Simulation summary

Task: estimate the LAK on r2SCAN geometries result for a Ga atom (bonded to 4 O; 3.56 Å from the defect) at interstitial H (charge -1; as H on metal; nearest metals In at 1.8 Å, In at 2.0 Å, Ga at 2.8 Å, In at 3.1 Å and Zn at 3.2 Å) in amorphous In-Ga-Zn oxide (In:Ga:Zn = 2:2:1) (remark: such values missed their lab check; a learned potential made the glass; usually not the lowest form at this charge).
Answer: ⁷¹Ga NMR quadrupolar coupling parameter C_Q 28.6 MHz

Q: What does ωB97M-V/SMD//B3LYP-D4 with 12 explicit outer waters give for the aqueous equilibrium [Cu(H2O)6]²⁺ + CHO2⁻ ⇌ [Cu(CHO2)(H2O)5]⁺ + H2O (ligand, in any protonation state: formate) (remark: this method missed its lab check; the method's mean absolute error on like measurements is 1.8 log units)?
A: The log stability constant (log₁₀ K) at 25 °C is 2.8 and the ΔG° of reaction at 25 °C is -16.0 kJ mol⁻¹.

Task: estimate the r2SCAN on r2SCAN+rVV10 geometries result for intact adsorbed SiCl2 on clean (111) surface of rhodium (θ = 1.01 nm⁻²) (remark: at best metastable, as a reacted form is lower).
Answer: WF after adsorption 5.26 eV

Task: estimate the rev-vdW-DF2//r2SCAN+rVV10 result for the reaction Ru(tmm)(CO)3 → Ru(tmm)(CO)2* + CO* (Ru(tmm)(CO)3 = tricarbonyl(trimethylenemethane)ruthenium) at a full inhibitor layer of acetylacetone (enol) (bound by Hacac → C5H7O2* + ½ H2; 2.7 per nm²) on bare copper(111) (surface cell area 1.48 nm²) (remark: not checked against measurements; the inhibitors move aside, over an unknown barrier; the top may be a constrained point on the way into the layer).
Answer: apparent activation energy relative to the separated reactants 0.71 eV and transition-state destabilization by the inhibitor (positive if raised), inhibited minus uninhibited surface at their respective best sites 0.78 eV

Q: What does HSE06 on r2SCAN geometries give for Sc on In's site at the I2 stacking fault on (0001) in InN (P63mc) (charge 0) (remark: not checked against measurements)?
A: The segregation energy at the site closest to the fault plane (negative = bound) is 0.050 eV and the E<sub>seg</sub> at the most stable site near the fault, negative for binding is 0.005 eV.

Task: estimate the rev-vdW-DF2 result for SiCl<sub>2</sub>CH<sub>2</sub>CHCH<sub>2</sub> on the Ni/Si-terminated NiSi(010) surface (b < a < c setting).
Answer: total net Bader charge summed over the adsorbate atoms -1.43 e, ΔΦ upon adsorption (1 adsorbate per 1.16 nm²) -0.26 eV and upper end of the adsorbate's harmonic vibrational spectrum 2963 cm-1

Q: What does r2SCAN + T-matrix and Boltzmann transport give for Sb at the Al position in B3 aluminum monophosphide (defect charge +2, conc. 1E20 cm-3, temp. 300 K, relaxation-time approx., w/o free-carrier scattering) (remark: this method missed its lab check on dopants that give free carriers; the defect's scattering is probably a little low)?
A: The frequency at which the cumulative κ<sub>L</sub> reaches 50% of its total is 3.5 THz and the phonon mean free path ℓ at which the normalised accumulated κ is 50% is 69 nm.

Q: What does B2GP-PLYP-D3(BJ)//ωB97X-D3(BJ) give for dissociative electron attachment to gas-phase CHF=CF giving H⁻ + C<sub>2</sub>F<sub>2</sub> (parent molecule: 1,2-difluorovinyl radical) (remark: not checked against measurements)?
A: The 0 K thermochemical threshold energy is 2.12 eV.

Task: estimate the r²SCAN result for F-43m InP containing 6.1×10²⁰ cm⁻³ of Cd_In defects (3.12% of In sites) (neutral dopant repeated periodically, cell clamped at the dopant-free r2SCAN+rVV10 lattice, SO coupling ignored) (remark: not checked against measurements).
Answer: depth of the Fermi level below the VBM 0.167 eV and depth of E<sub>F</sub> below the CB edge 1.225 eV

Q: What does HSE give for an O vacancy with extra H and F, near the a-Al<sub>2</sub>O<sub>3</sub>/a-InGaZn<sub>4</sub>O<sub>7</sub> interface (0.1 Å into the a-Al<sub>2</sub>O<sub>3</sub> from interface 1) (remark: one site in one model; a nearby site is lower; a lower state of another sort isn't counted; a lower structure may be missing; not checked against measurements)?
A: The ΔE of passivation exchanging atoms with molecular H<sub>2</sub> and F<sub>2</sub> (negative means exothermic), E<sub>F</sub> = midgap of amorphous InGaZn<sub>4</sub>O<sub>7</sub> is -5.42 eV and the passivation reaction energy (negative if exothermic) from HF (Fermi level at mid-gap of amorphous InGaZn4O7) is -2.52 eV.

Task: estimate the LAK result for NaCl-type lutetium monobismuthide (r2SCAN-relaxed structure) (remark: without dispersion, so weakly bound layers or chains may lie too far apart).
Answer: specific Sharvin conductance, (001) plane 0.114 ×10¹⁵ S/m², specific Sharvin conductance, (110) plane 0.117 ×10¹⁵ S/m² and specific Sharvin conductance, (111) plane 0.120 ×10¹⁵ S/m²

Q: What does r2SCAN+rVV10 give for orthorhombic Pca2_1 ZrO<sub>2</sub> with Y and Ce on 12.5% and 6.25% of the cation sites and compensating V_O on 3.12% of the O sites (fully relaxed Zr<sub>26</sub>Y<sub>4</sub>Ce<sub>2</sub>O<sub>62</sub> supercell, one special quasi-random structure) (remark: the polar phase is strongly distorted)?
A: The ρ is 5.959 g/cm³ and the effective frequency of the polar phonons is 267 cm-1.

Task: estimate the PBEsol (partly with r2SCAN force constants) + T-matrix and Boltzmann transport result for As on N's site in wurtzite AlN (P63mc) (charge +1, 1 unpaired electron, no free-carrier scattering, 1e20 defects/cm³, averaged over directions) (remark: the same calculation in r2SCAN missed its lab check on dopants that give free carriers; the defect's scattering is probably a little low; leaves out scattering by the defect's spin or reorientation; from a small supercell, whose images affect the defect strongly; sensitive to a small gap between the defect's levels).
Answer: reduction in lattice thermal conductivity at 300 K 73 % and extra thermal resistivity at T = 300 K 8.8 m K/kW

Q: What does r2SCAN+rVV10 give for (Y, Nb)-codoped t-HfO<sub>2</sub> (P42/nmc) with dopants on 6.25% and 6.25% of cation sites, respectively (fully relaxed Hf<sub>28</sub>Y<sub>2</sub>Nb<sub>2</sub>O<sub>64</sub> supercell, one special quasi-random structure) (remark: the tetragonal cell is distorted, and is tetragonal only on average)?
A: The ECN(O) is 3.2 and the mean interatomic distance from O to its bonded neighbors is 2.127 Å.

Q: What does r2SCAN+rVV10 give for a single Ti adatom on the Ti(0001) surface (remark: this method missed its lab check on metal adatoms)?
A: The adsorption energy referenced to the isolated gas-phase atom (negative if bound) is -4.198 eV.

Q: What does GGA-PBEsol give for orthorhombic Pca2_1 ZrO<sub>2</sub> with La and Ga on 3.12% and 3.12% of the cation sites and compensating V_O on 1.56% of the O sites (fully relaxed, one Zr<sub>30</sub>LaGaO<sub>63</sub> SQS, lowest unconstrained polarization switching pathway found for 32 f.u.) (remark: not checked against measurements)?
A: The barrier height for polarization switching is 20.4 meV per formula unit.

Task: estimate the HISS result for amorphous indium gallium oxide (1:2 In:Ga) with one O replaced by N (mean over sites, E<sub>F</sub> = E<sub>CBM</sub>, vs. ½N<sub>2</sub> and ½O<sub>2</sub>) (remark: a learned potential made the glass; not checked against measurements, and a related check on crystals missed; a single hole may be bound too weakly).
Answer: energy of formation for charge state 0 4.81 eV

Q: What does rev-vdW-DF2 give for a 5-layer stack of WS2 in AbA BcB CbC AcA CaC stacking (anion positions in capital letters, lowest atomic plane first) (remark: not checked against measurements)?
A: The lattice constant (fixed at the monolayer value) is 3.170 Å, the layer-layer binding energy per vdW interface is 22.71 meV Å⁻², the out-of-plane potential difference (top minus bottom, in vacuum) is 0.1 mV and the perpendicular 2D polarization P<sub>⊥</sub> (positive from bottom to top) is 0.001 pC/m.

Task: estimate the ωB97X-D3(BJ) result for gaseous NiCl2(OMe2) (name: dichloro(dimethyl ether)nickel).
Answer: Ni(center)–Cl(ligand) distance 2.134 Å, Ni-O internuclear distance 2.031 Å, angle between two Ni–Cl bonds 152 degrees and Cl-Ni-O bond angle 103 degrees

Task: estimate the PBE0-D3(BJ) result for gaseous ZnH(OiPr).
Answer: Zn-L bond length (L bound through H) 1.497 Å, Zn-L bond length (L bound through O) 1.765 Å, intrinsic atomic orbital charge on the central Zn 1.20 e and net Bader charge on the Zn center 0.94 e

Q: What does HSE06 ΔSCF on r2SCAN+rVV10 geometries give for a Br atom (bonded to Ta; Br-Ta 2.42 Å; one of 3 alike) of gaseous tantalum pentabromide (TaBr5) (isolated molecule) (remark: its lab check passed, but lacked some of these elements)?
A: The Br 3d5/2 core ionization energy (vacuum-level reference, calibrated using one measured peak) is 76.21 eV and the Br 3d5/2 core-electron binding energy shift (ΔCEBE) relative to Br bound to H in an isolated HBr molecule is -1.15 eV.

Q: What does r2SCAN-D4//ωB97X-D3(BJ) give for the gas-phase ion-pair formation e⁻ + SnClI3 → SnI3⁺ + Cl⁻ + e⁻ (remark: not checked against measurements)?
A: The 0 K thermochemical threshold energy is 7.50 eV.

Q: What does r²SCAN give for gold dialuminide (AuAl<sub>2</sub>) (Fm-3m) (CaF2-type, under pure shear stress on (001) along [100]) (remark: the structure may change to another form before the highest stress)?
A: The volumetric strain at a shear strain of 26.2% is -3.0 % and the volumetric strain at a shear strain of 28% is -3.2 %.

Task: estimate the r2SCAN ΔSCF result for an In atom (with a share of the trapped electrons; neighbours O at 2.18, 2.18, 2.22, 2.28 and 2.46 Å; nearest metal Zn at 2.89 Å; 3.85 Å from the defect) at interstitial H (charge -1; as a hydroxyl; nearest metals Ga at 2.3 Å, Zn at 2.4 Å, Zn at 2.7 Å, Ga at 2.8 Å and In at 2.9 Å) in amorphous InGaZnO<sub>4</sub> with a low mass density of 5.53 g cm⁻³ (remark: not checked against measurements; a learned potential made the glass; metals trap two of the electrons, and in HSE06 such forms are almost never as stable as charge +1; without the cell's charged background, about 0.2 eV higher per unit of positive charge).
Answer: In 3d chemical shift in binding energy, referenced to the average of all In sites in the defect-free film -0.19 eV

Task: estimate the PBEsol on HSE06 geometries result for F at the O position paired with a Si vacancy in low quartz (silicon(IV) oxide) (charge -2, spin 1/2, about C1 symmetry, nucleus: Si with 4 O at 1.58 to 1.66 Å, 3.54 Å from the atom with the most spin) (remark: HSE06, which gave the structure, may spread the hole too far).
Answer: ∫(ρ↑ − ρ↓) dV over the atom's Voronoi cell 0.018 electrons

Task: estimate the r2SCAN+rVV10 result for Mn single atom + V_Se(top) in free-standing 1T-HfSe<sub>2</sub> monolayer (remark: this method missed its lab check).
Answer: binding energy at the most stable site, relative to the free atom (positive = bound) 2.57 eV, transition-state energy for penetration relative to the free atom -1.07 eV, formation energy at the most stable site, referenced to bulk Mn 0.88 eV, energy relative to bulk Mn at the transition state for passing through 2.39 eV, ΔE at the most stable site, relative to an adatom on the defect-free sheet -0.50 eV and transition-state energy for passing through the sheet, relative to an adatom on the pristine sheet 1.01 eV

Task: estimate the HSE result for Cu at the Si position in GeSi<sub>3</sub> (P-4m2) (ordered alloy, 2g site coordinated by 2 Si and 2 Ge, mean distance 2.38 Å) (remark: this charge state isn't settled).
Answer: d<sub>NN</sub>(Cu–Si) at q = +1 2.28 Å and Cu off-site displacement, q = +1 0.19 Å

Task: estimate the r²SCAN result for a Ga atom (neighbours O at 1.83, 1.86, 1.87 and 1.91 Å; nearest metal Zn at 2.84 Å; 3.62 Å from the defect) at an O vacancy (charge +1; the missing O was bonded to 1 Ga and 2 Zn; nearest metals Zn at 1.6 Å, Ga at 1.8 Å, Zn at 2.4 Å, Ga at 3.2 Å and Zn at 3.4 Å) in amorphous Ga-Zn oxide (Ga:Zn = 1:2) (remark: not checked against measurements; a learned potential made the glass; this method's Ga and In couplings were 30 to 70% too small in two measured radicals; the isotropic part lacks core polarization; this form is never the stable one in HSE06).
Answer: isotropic ⁶⁹Ga hyperfine interaction A<sub>iso</sub> -17.8 MHz, smallest-magnitude principal value of the ⁶⁹Ga hyperfine tensor -16.7 MHz, principal ⁶⁹Ga HFCC (middle in magnitude) -17.9 MHz and principal ⁶⁹Ga HFCC (largest in magnitude) -18.8 MHz

Task: estimate the r2SCAN+rVV10 result for a free-standing (111) film of 5 cation layers cut from cubic P-43m ZrO2 (bare, held to its symmetry) (remark: this method missed its lab check; keeps its phase only while its symmetry is held).
Answer: bulk-referenced out-of-plane strain between cation planes 1 and 2 (labeled from the higher-vacuum-level side) -1.7 %, bulk-referenced out-of-plane strain between cation planes 2 and 3 (labeled from the higher-vacuum-level side) 0.1 %, bulk-referenced out-of-plane strain between cation planes 3 and 4 (labeled from the higher-vacuum-level side) 0.0 % and bulk-referenced out-of-plane strain between cation planes 4 and 5 (labeled from the higher-vacuum-level side) -1.7 %

Task: estimate the LDA on r2SCAN+rVV10 geometries result for a shorted capacitor of wurtzite Al0.67Sc0.33N (0001) between Ti-ended TiN(111) electrodes (6 cation planes thick, ordered alloy with zigzag chains of the rarer cation, rock-salt TiN strained to fit the film, abrupt single-domain model) (remark: the same calculation in r2SCAN+rVV10 missed its lab check; the electrode is strained by up to 5.6%; the film is so thin that its interfaces distort its middle; a band edge may be pinned at the Fermi level; includes any change in the interface's bonding).
Answer: change in electron Schottky barrier height on polarization reversal (P away from minus toward the electrode) -1.24 eV

Q: What does ωB97X-D3(BJ) give for the pre-reactive complex for the oxidative addition reaction RhCl(PF₃) + CH₄ → RhH(CH₃)Cl(PF₃) in the gas phase (triplet) (remark: a structure keeps a stray imaginary mode)?
A: The interatomic distance R(C-H) for the bond cleaved during the reaction is 1.10 Å, the Mayer bond order (MBO) of the C–H bond cleaved during the reaction is 0.94, the Rh–C distance (bond formed in the reaction) is 2.91 Å, the Mayer bond order of the new Rh–C bond made by the reaction is 0.13, the Rh–H distance (bond formed in the reaction) is 2.46 Å and the Mayer bond order of the new Rh–H bond made by the reaction is 0.05.

Q: What does rev-vdW-DF2 on r2SCAN+rVV10 geometries give for one Kr atom in amorphous SiC:H dielectric whose H atomic fraction is 42% (represented by Si<sub>40</sub>C<sub>44</sub>H<sub>60</sub>) (lowest-energy solute site in one amorphous cell, centred 2.82 Å from the nearest atom of the solute-free host, minimum solute–host separation r(Kr–H) = 2.84 Å) (remark: not checked against measurements; the glass is a bond-switching model)?
A: The dissolution energy (referenced to the free gas, negative if favorable) is -0.37 eV.